| compound | space group | system | functional | remark | result | experiment |
|---|---|---|---|---|---|---|
| orthorhombic Ag₂SiSe₃ | Cmc2₁ | - | DFT-PBEsol | - | lowest optical phonon at the zone centre (negative if imaginary) 23.34 cm⁻¹ | - |
| orthorhombic Mg₄CuSe₅ | Immm | - | MACE-MPA-0 (machine-learned potential) | - | lowest optical phonon at the zone centre (negative if imaginary) 37.75 cm⁻¹ | - |
| half-Heusler YNiBi | - | under biaxial strain of +2% in the (001) plane, other dimensions fixed | PET-OMat-S+D3(BJ) (machine-learned potential) | - | lowest optical phonon at the zone centre (negative if imaginary) 139.0 cm⁻¹ | - |
| Ti2IrAl3 | Cmmm | - | MACE-MPA-0 (machine-learned potential) | - | lowest optical phonon at the zone centre (negative if imaginary) 90.16 cm⁻¹ | - |
| rhombohedral In₄AlSb₅ | R3̄m | - | PET-MAD-S 1.6 (machine-learned potential) | - | lowest optical phonon at the zone centre (negative if imaginary) 37.26 cm⁻¹ | - |
| trigonal CsRbPtC₂ | P3m1 | - | HISS+SOC | - | lowest optical phonon at the zone centre (negative if imaginary) 33.05 cm⁻¹ | - |
| tetragonal SrNi₂Ga₂ | P4/nmm | - | MACE-MPA-0 (machine-learned potential) | - | lowest optical phonon at the zone centre (negative if imaginary) 51.38 cm⁻¹ | - |
| orthorhombic Fe₅PtPdNi | Amm2 | - | EAM (force field) | - | lowest optical phonon at the zone centre (negative if imaginary) 79.05 cm⁻¹ | - |
| trigonal RbLiGeF₆ | P312 | - | SevenNet-l3i5 (machine-learned potential) | - | lowest optical phonon at the zone centre (negative if imaginary) 68.51 cm⁻¹ | - |
| triclinic CoNi₂Sn₈ | P1̄ | - | DFT-PBEsol | - | lowest optical phonon at the zone centre (negative if imaginary) 41.55 cm⁻¹ | - |
| monoclinic C₂H₁₂F₆N₆Ti | C2/m | - | rVV10 | - | lowest optical phonon at the zone centre (negative if imaginary) 48.86 cm⁻¹ | - |
| rhombohedral Nb₄W₂RuCu | R3̄m | - | DFT-PBEsol | - | lowest optical phonon at the zone centre (negative if imaginary) 110.4 cm⁻¹ | - |
| monoclinic Sr₃MoS₆ | C2/m | - | PET-MAD-S 1.6 (machine-learned potential) | - | lowest optical phonon at the zone centre (negative if imaginary) -76.02 cm⁻¹ | - |
| C3H6S | P21/c | at 1.5 GPa | rVV10 | - | lowest optical phonon at the zone centre (negative if imaginary) 52.29 cm⁻¹ | - |
| monoclinic C₂H₆Cd | P2₁/c | - | PET-OMAD-S+D3(BJ) (machine-learned potential) | - | lowest optical phonon at the zone centre (negative if imaginary) 34.99 cm⁻¹ | - |
| Sc5Ag4Zn | P4/mmm | - | PET-OMAD-S (machine-learned potential) | - | lowest optical phonon at the zone centre (negative if imaginary) 54.15 cm⁻¹ | - |
| Ag2PbSe3 | Cmc21 | - | MACE-MPA-0 (machine-learned potential) | - | lowest optical phonon at the zone centre (negative if imaginary) 23.87 cm⁻¹ | - |
| orthorhombic Pt₂Fe₅Pd | Imm2 | - | SevenNet-0 (machine-learned potential) | - | lowest optical phonon at the zone centre (negative if imaginary) 56.02 cm⁻¹ | - |
| monoclinic HfNb₂CrC₄ | C2/m | - | MACE-MPA-0 (machine-learned potential) | - | lowest optical phonon at the zone centre (negative if imaginary) -65.41 cm⁻¹ | - |
| rhombohedral MgHg₂ZnSe₄ | R3m | - | PET-OMat-S (machine-learned potential) | - | lowest optical phonon at the zone centre (negative if imaginary) 21.69 cm⁻¹ | - |
| orthorhombic TaCo₆Al₅ | Cmmm | - | EAM (force field) | - | lowest optical phonon at the zone centre (negative if imaginary) -47.91 cm⁻¹ | - |
| orthorhombic MgTiO₃ | Cmcm | - | DFT-PBEsol | doubtful: two programs disagree under PBEsol | lowest optical phonon at the zone centre (negative if imaginary) -69.73 cm⁻¹ | - |
| trigonal LuCu₂As₂ | P3̄m1 | - | MACE-MPA-0 (machine-learned potential) | - | lowest optical phonon at the zone centre (negative if imaginary) 70.49 cm⁻¹ | - |
| cubic NbCu₂Al | Fm3̄m | - | SOGGA | - | lowest optical phonon at the zone centre (negative if imaginary) 148.3 cm⁻¹ | - |
| rhombohedral Sc₂InO | R3̄m | - | DFT-PBEsol | - | lowest optical phonon at the zone centre (negative if imaginary) 101.7 cm⁻¹ | - |
| HfSiO4 | Cmmm | - | DFT-PBEsol | - | lowest optical phonon at the zone centre (negative if imaginary) 141.8 cm⁻¹; mean electronic relative permittivity 4.319; long-wavelength refractive index (mean over directions) 2.078 | HfSiO4 (phase not stated): electronic permittivity 3.8 |
| SrPbMgH6 | P3m1 | - | DFT-PBEsol | doubtful: two programs disagree under PBEsol | lowest optical phonon at the zone centre (negative if imaginary) -192.1 cm⁻¹ | - |
| CaIn2As | P4/mmm | - | DFT-HSE06 | - | lowest optical phonon at the zone centre (negative if imaginary) -88.03 cm⁻¹ | - |
| tetragonal YIrFeB₂ | I4̄m2 | - | DFT-HSE06 | - | lowest optical phonon at the zone centre (negative if imaginary) 94.57 cm⁻¹ | - |
| cubic FeZn₇ | Fm3̄m | - | MACE-MPA-0 (machine-learned potential) | - | lowest optical phonon at the zone centre (negative if imaginary) 89.93 cm⁻¹ | - |
| trigonal Hg₃Zn₅S₇Se | P3m1 | - | DFT-PBEsol | - | lowest optical phonon at the zone centre (negative if imaginary) 18.15 cm⁻¹ | - |
| rhombohedral Mg₂Zn₂S₃Te | R3m | - | SevenNet-l3i5 (machine-learned potential) | - | lowest optical phonon at the zone centre (negative if imaginary) 30.73 cm⁻¹ | - |